First-principles data

1. monoclinic Sn4Hg2S3Te3 (space group Pm, #6), at p = 1 GPa: DFT (r2SCAN) me* 0.18 m_0
2. rhombohedral Ba2LaTaO6 (space group R-3, #148), uniaxial strain ε = +1.5% along [1-100]: AM05 (remark: doubtful) me* 0.75 m_0